Simulation summary

formula, symmetry, system, method, shortest Br-Ni distance [Å], shortest Br-Al distance [Å], distance of Br from the nearest ideal Al site (a vacated one) [Å]
NiAl, Pm-3m, "one Br atom captured by the Al monovacancy, Br coordinated by 8 Ni and 6 Al", r2SCAN meta-GGA, 2.59, 2.93, 0.00